{"formula": "orthorhombic NbFeGa", "sg": "No. 74", "xc": "r²SCAN", "electrons per atom (filled shells, Nb 4d)": 4.3, "band centre from the Fermi level (filled shells, Nb 4d) [eV]": -1.83, "electrons per atom (filled shells, Fe 3d)": 6.7, "band centre from the Fermi level (filled shells, Fe 3d) [eV]": -2.47, "electrons per atom (filled shells, Ga 4s)": 1.0, "band centre from the Fermi level (filled shells, Ga 4s) [eV]": -7.43}
{"formula": "CaAu7Ga2Sn2", "sg": "Cmmm", "xc": "r²SCAN", "electrons per atom (filled shells, Au 5d)": 9.7, "band centre from the Fermi level (filled shells, Au 5d) [eV]": -4.74, "electrons per atom (filled shells, Ga 4s)": 1.4, "band centre from the Fermi level (filled shells, Ga 4s) [eV]": -6.75, "electrons per atom (filled shells, Ga 4p)": 2.4, "band centre from the Fermi level (filled shells, Ga 4p) [eV]": -4.18}
{"formula": "orthorhombic CuMgPdO₄", "sg": "No. 74", "xc": "r2SCAN+U", "electrons per atom (filled shells, Cu 3d)": 9.2, "band centre from the valence band top (filled shells, Cu 3d) [eV]": -3.30, "electrons per atom (filled shells, Pd 4d)": 7.8, "band centre from the valence band top (filled shells, Pd 4d) [eV]": -4.10, "electrons per atom (filled shells, O 2p)": 5.1, "band centre from the valence band top (filled shells, O 2p) [eV]": -3.39}
{"formula": "tetragonal NdSmO₂Cl₂", "sg": "No. 99", "xc": "r²SCAN", "electrons per atom (filled shells, Cl 3p)": 5.5, "band centre from the valence band top (filled shells, Cl 3p) [eV]": -1.98}
{"formula": "Cs4(O2)F3", "sg": "C2/c", "xc": "r2SCAN+rVV10", "electrons per atom (filled shells, Cs 5p)": 5.9, "band centre from the valence band top (filled shells, Cs 5p) [eV]": -7.97, "electrons per atom (filled shells, O 2p)": 4.3, "band centre from the valence band top (filled shells, O 2p) [eV]": -4.20, "electrons per atom (filled shells, F 2p)": 5.8, "band centre from the valence band top (filled shells, F 2p) [eV]": -2.85}
{"formula": "Sc2SnO2", "sg": "I4/mmm", "xc": "r²SCAN", "electrons per atom (filled shells, Sc 3d)": 1.3, "band centre from the Fermi level (filled shells, Sc 3d) [eV]": -4.53, "electrons per atom (filled shells, Sn 5s)": 1.6, "band centre from the Fermi level (filled shells, Sn 5s) [eV]": -6.80, "electrons per atom (filled shells, Sn 5p)": 3.0, "band centre from the Fermi level (filled shells, Sn 5p) [eV]": -1.65}
{"formula": "monoclinic La₈Ag₂Zn", "sg": "No. 12", "xc": "r²SCAN", "electrons per atom (filled shells, Zn 3d)": 9.9, "band centre from the Fermi level (filled shells, Zn 3d) [eV]": -7.18}
{"formula": "orthorhombic Fe₂ScOsO₈", "sg": "No. 65", "xc": "r2SCAN+U", "electrons per atom (filled shells, Fe 3d)": 5.6, "band centre from the valence band top (filled shells, Fe 3d) [eV]": -6.02, "electrons per atom (filled shells, Sc 3d)": 1.1, "band centre from the valence band top (filled shells, Sc 3d) [eV]": -3.52, "electrons per atom (filled shells, Os 5d)": 4.9, "band centre from the valence band top (filled shells, Os 5d) [eV]": -5.78}
{"formula": "C9H9N3O6RbS2V", "sg": "P-1", "xc": "r2SCAN+rVV10", "electrons per atom (filled shells, S 3p)": 4.1, "band centre from the valence band top (filled shells, S 3p) [eV]": -2.57}
{"formula": "monoclinic C₁₈H₁₆BNO₄", "sg": "No. 9", "xc": "r2SCAN+rVV10", "electrons per atom (filled shells, O 2p)": 4.7, "band centre from the valence band top (filled shells, O 2p) [eV]": -4.89, "electrons per atom (filled shells, N 2p)": 3.2, "band centre from the valence band top (filled shells, N 2p) [eV]": -7.38}
{"formula": "orthorhombic Sc₅RuGa₂", "sg": "No. 55", "xc": "r²SCAN", "electrons per atom (filled shells, Sc 3d)": 1.8, "band centre from the Fermi level (filled shells, Sc 3d) [eV]": -1.60, "electrons per atom (filled shells, Ru 4d)": 7.6, "band centre from the Fermi level (filled shells, Ru 4d) [eV]": -2.24, "electrons per atom (filled shells, Ga 4s)": 1.3, "band centre from the Fermi level (filled shells, Ga 4s) [eV]": -6.43}
{"formula": "trigonal CaCO₃ (calcium carbonate)", "sg": "No. 150", "xc": "r²SCAN", "electrons per atom (filled shells, C 2p)": 1.4, "band centre from the valence band top (filled shells, C 2p) [eV]": -5.85, "electrons per atom (filled shells, O 2p)": 4.9, "band centre from the valence band top (filled shells, O 2p) [eV]": -2.99}
{"formula": "Zr2Ti3Bi2", "sg": "C2/m", "xc": "r²SCAN", "electrons per atom (filled shells, Bi 6p)": 3.8, "band centre from the Fermi level (filled shells, Bi 6p) [eV]": -3.52}
{"formula": "Zr4PtGa3", "sg": "Pmm2", "xc": "r²SCAN", "electrons per atom (filled shells, Ga 4p)": 2.5, "band centre from the Fermi level (filled shells, Ga 4p) [eV]": -2.40}
{"formula": "C20H20F6O4PS12", "sg": "P-1", "xc": "r2SCAN+rVV10", "electrons per atom (filled shells, O 2p)": 4.2, "band centre from the Fermi level (filled shells, O 2p) [eV]": -5.29, "electrons per atom (filled shells, S 3p)": 3.8, "band centre from the Fermi level (filled shells, S 3p) [eV]": -4.59, "electrons per atom (filled shells, F 2p)": 5.4, "band centre from the Fermi level (filled shells, F 2p) [eV]": -6.20}
{"formula": "triclinic C₂₈H₁₆N₄O₂S₂", "sg": "No. 2", "xc": "r2SCAN+rVV10", "electrons per atom (filled shells, C 2p)": 2.7, "band centre from the valence band top (filled shells, C 2p) [eV]": -5.49, "electrons per atom (filled shells, H 1s)": 0.7, "band centre from the valence band top (filled shells, H 1s) [eV]": -6.03, "electrons per atom (filled shells, O 2p)": 4.1, "band centre from the valence band top (filled shells, O 2p) [eV]": -4.81}